* Na₂CsP [Pmmn, #59]: r2SCAN electron effective mass 0.17 m_0
* Ti₃ZrS₈ [R3̄m, #166]: r2SCAN highest Gamma-point phonon wavenumber of the calculated cell 373.0 cm-1
* B₈P₃As₄Sb [Pm, #6]: r2SCAN calculated density 4.646 g/cm³, mean distance to the closest neighbouring atom 2.009 Å, a 5.827 Å, lattice constant b 3.358 Å, c-axis lattice parameter 11.14 Å, ∠(a, c) of the conventional cell 99.97 °
* Zr3Pd4P4 [I-42m]: r2SCAN (remark: without LO-TO splitting) highest optical phonon frequency at Γ 370 cm-1
* AuRhMg₄ [P4/mmm, #123]: r2SCAN (remark: without LO-TO splitting) highest optical phonon frequency at Γ 347 cm-1
* AgPtC₄N₄ [Cmcm, #63]: r2SCAN+D3(BJ) cell volume per atom 17.8 Å³/atom
* Zn₃Be₂SSe₄ [R3m, #160]: LDA cell volume per atom 19.0 Å³/atom
* Ga₂CoRh₃ [P2/m, #10]: PBEsol (remark: doubtful: it relaxed to a cell whose proportions differ from the given one's by over 8%) bulk modulus K 222 GPa
* Al₂PtNi [P4/mmm, #123], uniaxial strain ∥ [001]: -0.8%: GAM lowest Γ-point phonon frequency excluding acoustic modes (imaginary reported as negative) 116.7 cm-1
* Mg2CdHgSe4 [I-4]: HSE06 calculated bandgap 2.04 eV
* ZnMgSSe [R3m, #160]: r2SCAN (remark: without LO-TO splitting) highest optical phonon frequency at Γ 387 cm-1
* HfCaSb₂ [Cm, #8]: HSE06 electronic DOS in a window of about ±0.4 eV centered on the Fermi energy 0.193 states/eV per atom
* GaCoRuTi [F4̄3m, #216]: HSE06 bulk modulus K 227 GPa
* Li₄OBr₂ [I4/mmm, #139], uniaxial strain ∥ [110]: +2.25%: DD-RSH-CAM calculated bandgap 7.70 eV
* Zr6Al2GaC3 [C2/m], -3% biaxial strain in the (001) plane: r2SCAN distance from Zr to its farthest first-shell neighbor 2.274 Å, strain perpendicular to the (001) plane 1.914 %
* FeAs₂O [Pmc2₁, #26], -3.6% [100] uniaxial strain, lateral dimensions fixed: rVV10 highest Gamma-point phonon wavenumber of the calculated cell 529.7 cm-1, maximum site-projected spin moment 2.809 μ_B, uniaxial tensile stress (negative in compression) -4.647 GPa
* CaY2Cu [P4/mmm]: r2SCAN calculated density 4.002 g/cm³, mean distance to the closest neighbouring atom 3.125 Å, a 3.537 Å, c-axis lattice parameter 9.334 Å, average nearest-neighbor distance at the 12-coordinate Ca site 3.800 Å
* Pb₂MgSe₃ [P3̄m1, #164]: HISS+SOC calculated smallest valence-to-conduction band gap at the same k-point 0.713 eV
* Al₂GaSb₃ [I4̄m2, #119]: PBEsol (remark: without LO-TO splitting) highest optical phonon frequency at Γ 334 cm-1
* HgMgSe₂ [I4̄2d, #122], uniaxial strain ∥ [001]: -2%: LDA cell volume per atom 26.9 Å³/atom
* Ga₂InPdLa [F222, #22]: LDA electronic DOS in a window of about ±0.4 eV centered on the Fermi energy 0.484 states/eV per atom
* Sr2YLuAg2Se6 [Cm]: r2SCAN+SOC (remark: doubtful: it includes the strain energy of another functional's geometry) formation enthalpy -1.73 eV atom⁻¹
* SnPtMg [F4̄3m, #216]: LDA bulk modulus K 109 GPa
* In₂SSe₂ [C2/m, #12]: r2SCAN electron effective mass 0.57 m_0